First-principles data

r²SCAN predicts that BaAcCu4 (C2/m) has a volume of 23.5 Å³/atom.
r²SCAN gives LiLu15Ti7WO40 (P1) an energy of formation of -3.51 eV/atom.
HSE06 predicts that cubic Pb₂Y₂O₇ (Fd3̄m) has a calculated band gap of 2.42 eV.
r²SCAN gives cubic RhPtGe (F4̄3m) a volume of 15.9 Å³/atom.